DFT results

Task: estimate the rev-vdW-DF2 result for loss of one H atom from adsorbed Nb(CH3)3Cl2 to the surface, forming Nb(CH2)(CH3)2Cl2* and H*, on Si-terminated NbSi2(10-12) (remark: this method puts whole depositions too far uphill; a bond is so stretched that an adsorbate may be little more than its pieces).
Answer: reaction energy relative to isolated adsorbed species, without coadsorbate interactions -0.79 eV

Q: What does ωB97M-V//r2SCAN+rVV10 with a CCSD(T) cluster correction give for the reaction CH3* → CH2* + H* (decomposition of an adsorbed fragment; the group's H moves to a surface C atom that is two bonds from its site) at two neighbouring top atoms (C-CH3 and bare C) on otherwise H-covered 4H-SiC(000-1) (0.98 nm² surface cell) (remark: not checked against measurements)?
A: The E_rxn is -0.20 eV.

Q: What does rev-vdW-DF2//r2SCAN+rVV10 give for the reaction PH2* + H* → PH* + H2(g) (elimination from an adsorbed fragment; the group's H leaves with the other site's H, and its P atom bonds to that site) at neighbouring atoms of two dimers in one row (Ge-PH2 and Ge-H) on otherwise H-passivated Si(001)-2×1 surface (2.36 nm² surface cell) (remark: not checked against measurements)?
A: The E_rxn to fully separated products is 1.16 eV, the reaction energy ΔE before by-product desorption, products adsorbed is 1.10 eV and the desorption energy of the gas-phase product is 0.06 eV.

Task: estimate the rev-vdW-DF2 result for the reaction cyclo[C(CHC)CCCHCH]* → cyclo[CCCCHCH]* + CHC* on Ru(10-15) (remark: not checked against measurements).
Answer: reaction energy relative to isolated adsorbed species, without coadsorbate interactions 0.10 eV

Task: estimate the rev-vdW-DF2 result for CHC_ads → C2_ads + H_ads on silicon-terminated TaSi2(10-12) (remark: not checked against measurements).
Answer: reaction energy relative to isolated adsorbed species, without coadsorbate interactions 0.79 eV

Q: What does RPBE//r2SCAN+rVV10 give for the etch step *CoCl + *Cl → CoCl2(g) (the Co is an adatom, and takes Cl from the terrace) on Co(0001) + 7.1 Cl nm⁻² (terrace) (0.84 nm² surface cell) (remark: not checked against measurements; the product is barely a minimum)?
A: The E_rxn to the adsorbed product state is 0.10 eV.

Q: What does rev-vdW-DF2 give for the reaction Al(C2H5)(acac)* → Al(C2H5)* + acac* on Al-terminated θ-CuAl2(001) (acac: acetylacetonate) (remark: this method puts whole depositions too far uphill; the surface itself rearranges)?
A: The reaction energy relative to isolated adsorbed species, without coadsorbate interactions is 0.54 eV.

Task: estimate the rev-vdW-DF2 result for C2H5* dissociation into CH3* and CH2* on the Co/Si-terminated CoSi(100) surface (remark: not checked against measurements).
Answer: reaction energy relative to isolated adsorbed species, without coadsorbate interactions 0.26 eV

Q: What does rev-vdW-DF2 give for SiH(CH3)3* → Si(CH3)3* + H* on Ir(111) (remark: not checked against measurements)?
A: The reaction energy relative to isolated adsorbed species, without coadsorbate interactions is -1.47 eV.

Task: estimate the RPBE//rev-vdW-DF2 result for the reaction MoH2Cp2* + H* → MoH2(Cp)* + CpH* on Mo(321) (remark: this method puts whole depositions too far uphill).
Answer: reaction energy relative to isolated adsorbed species, without coadsorbate interactions -0.39 eV

Task: estimate the rev-vdW-DF2//r2SCAN+rVV10 result for the reaction [C5H7O2]* + Ru(tmm)(CO)3 → [C5H7O2]Ru(tmm)(CO)2* + CO (Ru(tmm)(CO)3 = tricarbonyl(trimethylenemethane)ruthenium) at a full inhibitor layer of acetylacetone (enol) (bound by Hacac + NH2* → C5H7O2* + NH3; 3.4 per nm²), less one molecule per cell, on a-Si3N4 surface bearing 4.3 NH2 groups and 4.3 NH groups per nm² (1.16 nm² supercell) (remark: not checked against measurements; its edge-sharing tetrahedra may be unusually reactive; one patch of a glass that a learned potential made; the slab has a lower form).
Answer: reaction energy with the products still adsorbed, referenced to the separated reactants 0.59 eV and ΔE_rxn (separated reactants → separated products) 0.76 eV

Q: What does r2SCAN+rVV10//rev-vdW-DF2 give for SiO* → O* + Si* on Al-terminated Al3Ta(110) (remark: not checked against measurements)?
A: The reaction energy relative to isolated adsorbed species, without coadsorbate interactions is -0.35 eV.

Task: estimate the r2SCAN+rVV10//rev-vdW-DF2 result for the decomposition of chemisorbed or physisorbed Al(CH3)3Cl to surface-bound Al(CH3)3 and Cl on Al/Ni-terminated NiAl(110) (remark: this method puts whole depositions too far uphill).
Answer: reaction energy relative to isolated adsorbed species, without coadsorbate interactions -0.40 eV

Q: What does rev-vdW-DF2//r2SCAN+rVV10 give for the reaction O-[C6H11]* + Hf(NMe2)4 → O-Hf(NMe2)3* + [C6H11]NMe2 (Hf(NMe2)4 = tetrakis(dimethylamido)hafnium) at a full inhibitor layer of 3-hexyne (bound by hexyne + H* → C6H11*; 2.5 per nm²), less one molecule per cell, on amorphous HfO2 with 6.7 OH per nm² (1.19 nm² cell) (remark: not checked against measurements; one patch of a glass that a learned potential made)?
A: The reaction energy with the products still adsorbed, referenced to the separated reactants is -1.33 eV.

Q: What does RPBE//rev-vdW-DF2 give for the reaction SiF3N(CH3)2* → SiF2N(CH3)2* + F* on Si-terminated C49-TiSi2(021) (axes a < c < b) (remark: not checked against measurements)?
A: The reaction energy relative to isolated adsorbed species, without coadsorbate interactions is 0.22 eV.

Q: What does r2SCAN+rVV10 give for the reaction O-H* + Hf(MeCp)2Me2 → O-Hf(MeCp)2Me* + CH4 (Hf(MeCp)2Me2 = dimethylbis(methylcyclopentadienyl)hafnium) on amorphous WO3 slab with a surface OH density of 4.1 per nm², modeling the native oxide on tungsten (1.46 nm² supercell) (remark: not checked against measurements; one patch of a glass that a learned potential made)?
A: The reaction energy with the products still adsorbed, referenced to the separated reactants is -2.94 eV, the ΔE_rxn (separated reactants → separated products) is -2.75 eV and the E_des of the gaseous product is 0.19 eV.

Q: What does optB88-vdW//rev-vdW-DF2 give for the surface reaction Al(CH3)2* + ScBr3* ⟶ Al(CH3)2Br* + ScBr2* on the Al/Sc-terminated Al3Sc(111) slab (remark: this method puts whole depositions too far uphill)?
A: The reaction energy relative to isolated adsorbed species, without coadsorbate interactions is 0.90 eV.

Task: estimate the ωB97M-V//r2SCAN+rVV10 result for the reaction O-H* + HfCp(NMe2)3 → O-Hf(C5H5)(NMe2)2* + HNMe2 (HfCp(NMe2)3 = (cyclopentadienyl)tris(dimethylamido)hafnium) at a full inhibitor layer of butanoic acid (bound by nPrCOOH + OH* → C4H7O2* + H2O; 3.4 per nm²), less one molecule per cell, on amorphous SiO2 with 4.1 OH per nm² (1.45 nm² cell) (remark: not checked against measurements; one patch of a glass that a learned potential made; the separated products may be too high; the slab has a lower form).
Answer: ΔE_rxn (separated reactants → separated products) -1.84 eV

Task: estimate the rev-vdW-DF2 result for the reaction CH3CH(CH3)NCHCHNC(CH2)CH3* → CH3CH(CH3)NCHCHNC(CH)CH3* + H* on Al/Co-terminated CoAl(110) (remark: not checked against measurements).
Answer: reaction energy relative to isolated adsorbed species, without coadsorbate interactions -0.27 eV

Q: What does rev-vdW-DF2 give for the reaction Ta(N(CH3)2)2* → Ta(N(CH3)2)* + N(CH3)2* on N-terminated ε-TaN(10-11) (remark: this method puts whole depositions too far uphill)?
A: The reaction energy relative to isolated adsorbed species, without coadsorbate interactions is 0.16 eV.

Task: estimate the r2SCAN on r2SCAN+rVV10 geometries result for the reaction Si-O + H2O → Si-OH + H-O of one molecule with one Si-O bond in Si27C18O45H54 model of organosilicate glass (SiCOH) with a methyl-to-silicon ratio of 2:3 (local geometry of one site selected for a low transition state: Si–O 1.63 Å, Si–O–Si 126°, 4 O nearest neighbours at the attacked Si, 2 Si at the leaving O) (remark: the same calculation in r2SCAN+rVV10 missed its lab check on reaction energies; the glass is a bond-switching model).
Answer: reaction energy relative to the gas-phase molecule and the pristine glass (negative = exothermic) -0.23 eV

Q: What does rev-vdW-DF2 give for the surface reaction CH3CH2CH2CH3_ads → CH3CH2CH2CH2_ads + H_ads on NiSi(010) terminated by both Ni and Si atoms (axis convention b < a < c) (remark: not checked against measurements)?
A: The reaction energy relative to isolated adsorbed species, without coadsorbate interactions is -0.58 eV.

Task: estimate the RPBE//rev-vdW-DF2 result for the elementary step cyclo[C(O)CCHCHCHCHCHCH]* → cyclo[C(O)CCCHCHCHCHCH]* + H* on the Cu(111) surface (remark: not checked against measurements).
Answer: reaction energy relative to isolated adsorbed species, without coadsorbate interactions 0.60 eV

Task: estimate the rev-vdW-DF2//r2SCAN+rVV10 result for the reaction Mo(NtBu)2(NMe2)2 → Mo(NtBu)2(NMe2)* + NMe2* (Mo(NtBu)2(NMe2)2 = bis(tert-butylimido)bis(dimethylamido)molybdenum) at a full inhibitor layer of trimethoxy(propyl)silane (bound by Si(nPr)(OMe)3 → SiC5H13O2* + CH2O* + ½ H2; 2.0 per nm²), less one molecule per cell, on bare tungsten(110) (1.48 nm² supercell) (remark: not checked against measurements; the reference layer relaxed to a lower form).
Answer: reaction energy with the products still adsorbed, referenced to the separated reactants -1.35 eV

Task: estimate the RPBE//r2SCAN+rVV10 result for the reaction Si2H5* → SiH2* + SiH3* (decomposition of an adsorbed fragment; the group's SiH3 moves to a surface Si atom that is three or more bonds from its site, and its Si atom bonds to a surface Si atom that is bonded to its site) at neighbouring atoms of two dimers in one row (Si-Si2H5 and Si-H) on otherwise clean Si(001)-2×1 (2.36 nm² cell) (remark: not checked against measurements; a bare dimer is flat rather than buckled in some state).
Answer: E_rxn -0.57 eV

Task: estimate the rev-vdW-DF2 result for Ti(CH3)(NH2)Cl3* dissociation into Ti(NH2)Cl3* and CH3* on the N/Ti-terminated TiN(100) surface (remark: this method puts whole depositions too far uphill).
Answer: reaction energy relative to isolated adsorbed species, without coadsorbate interactions -0.45 eV

Q: What does rev-vdW-DF2 give for CH3C(C)C* → CH2C(C)C* + H* on Ni(111) (remark: not checked against measurements)?
A: The reaction energy relative to isolated adsorbed species, without coadsorbate interactions is 0.69 eV.

Q: What does RPBE//r2SCAN+rVV10 give for the reaction Cl* + H* → HCl(g) (recombinative desorption) at two bonded surface atoms (Al-Cl and N-H) on otherwise bare AlN(10-10) (1.23 nm² surface cell) (remark: not checked against measurements)?
A: The E_rxn to fully separated products is 2.89 eV.

Task: estimate the r2SCAN+rVV10//rev-vdW-DF2 result for *CH3CHCH → *CH3CCH + *H on t-MoSi2(112) (tetragonal phase, Si-terminated) (remark: not checked against measurements).
Answer: reaction energy relative to isolated adsorbed species, without coadsorbate interactions -0.06 eV

Task: estimate the rev-vdW-DF2 result for CH3C(C)O_ads → CH3CC_ads + O_ads on aluminum-terminated RuAl(100) (remark: not checked against measurements).
Answer: reaction energy relative to isolated adsorbed species, without coadsorbate interactions 0.34 eV

Task: estimate the rev-vdW-DF2//r2SCAN+rVV10 result for the reaction Mo(C6H6)* + H2 → Mo(H2)* + C6H6 (with the co-reactant's H-H bond parted) on amorphous Al2O3 with 7.2 OH groups per square nanometer and the Mo(C6H6) adsorbate left when Mo(C6H6)2 reacts and C6H6 leaves (1.11 nm² supercell) (remark: not checked against measurements; one patch of a glass that a learned potential made; the precursor's own reaction is doubtful; the slab has a lower form).
Answer: ΔE_rxn (separated reactants → separated products) 1.64 eV

Task: estimate the ωB97M-V//r2SCAN+rVV10 result for the reaction CH3* + H* → CH4(g) (recombinative desorption) at the two atoms of one dimer (Ga-CH3 and P-H) on otherwise bare GaP(001)(2×4) mixed-dimer surface (2.36 nm² surface cell) (remark: not checked against measurements; the surface rearranged as it relaxed).
Answer: E_rxn to fully separated products 0.21 eV, reaction energy ΔE before by-product desorption, products adsorbed 0.06 eV and desorption energy of the gas-phase product 0.15 eV